PBEsol run on tantalum rhenium carbide (Ta4Re3C4) [I4/mmm] finished: average volume per atom = 12.0 Å^3/atom